At the r²SCAN level, SrZrV2O8 (space group P-3m1) shows an effective mass of electrons of 1.17 m_0.
According to LDA, InCl2Br (space group C2/m, #12) has a maximum zone-centre vibrational frequency of the computational cell of 285.9 cm-1.
At the HSEsol+SOC level, InGa3P4 (space group R3m) shows a theoretical minimum direct band gap of 1.782 eV.
According to PET-MAD-S 1.6 (machine-learned potential), the calcium indium germanide CaIn2Ge2 (space group C2/m, #12) has a mean atomic volume of 25.3 Å^3/atom.
In the lab, unstrained CdSe (wurtzite, P63mc) shows a thermal conductivity of 6.2 W/(m K) (single crystal). According to r²SCAN, wurtzite cadmium(II) selenide (+3.38% [1-100]/[0001] shear strain) (remark: doubtful) has an average lattice thermal conductivity at room temperature of 7.279 W/m-K and a mean κ_lat of the monoisotopic crystal at room temperature of 7.444 W/m-K.
At the PBEsol level, LaPt2Al2 (space group I4/mmm) (remark: without LO-TO splitting) shows a highest-frequency Γ mode without LO–TO splitting of 317 cm-1.
When unstrained Bi (rhombohedral, R-3m) is measured, the highest zone-centre phonon is 90 cm⁻¹ (single crystal, 300 K, Raman scattering). According to HSE06, α-elemental bismuth (-0.8% biaxial strain parallel to (11-20)) (remark: without LO-TO splitting) has a highest-frequency Γ mode without LO–TO splitting of 117 cm-1.
At the GFN1-xTB (tight binding) level, ordered InP0.5As0.5 (space group P3m1, #156) (+2.4% biaxial strain parallel to (0001), zero out-of-plane strain) shows a lowest Γ-point phonon frequency excluding acoustic modes (imaginary reported as negative) of 27.85 cm-1.